Computed values

When the (10-10) surface of Ti3Mo3Al2 [R32] (4.1 Å film) is calculated with HSE06 (remark: doubtful: it includes the strain energy of another functional's geometry), the surface energy per unit area is 2.19 J/m2.
We ran r²SCAN on the (010) surface plane of orthorhombic MoCrAs2 [Pmc21] (18.7 Å thick) and found that its density of states within about 0.2 eV of the Fermi energy is 0.748 states/eV per atom.
We ran mTASK on orthorhombic Bi2NbCaO8 [Cmmm] and found that its density of states within about 0.4 eV of the Fermi energy is 0.146 states/eV per atom.
When neutral antisite Ga on the Te sublattice in triclinic AlGaMgSe3Te [P1] (35-atom simulation cell) is calculated with TPSS, the total spin moment m_s of the cell is 1 μB and the highest spin moment of any atom is 0.204 μB.
When tetragonal VMn2GeN [I4/mcm] is calculated with PBEsol+DMFT, the theoretical band gap is 0.00 eV.
We ran optB86b-vdW on orthorhombic GaMg [Cmcm] (remark: doubtful: it includes the strain energy of another functional's geometry) and found that its formation energy from the elements is -0.17 eV per atom. Experimentally, GaMg (I41/a) has a formation enthalpy of -21.07 kJ/mol, or -0.1092 eV/atom (derived from measured fusion and liquid mixing enthalpies, fusion and mixing calorimetry).
We ran HSE06 on orthorhombic Sr4SiGe3 [Pmm2] and found that its density of states within about 0.4 eV of the Fermi energy is 0.301 states/eV per atom.
When trigonal PbAl2La2Ge3 [P3m1] is calculated with SevenNet-0 (machine-learned potential), the formation energy from the elements is -0.47 eV per atom.